molybdenum (Mo) [#229], periodically ordered alloy containing 1 S_Mo per 16 Mo lattice sites, neutral Mo$_{15}$S supercell, space group P4mm by RPBE → mean lattice constant a (of the host's cell) 3.174 Å, mean lattice constant b (of the host's cell) 3.170 Å, mean lattice constant c (of the host's cell) 3.170 Å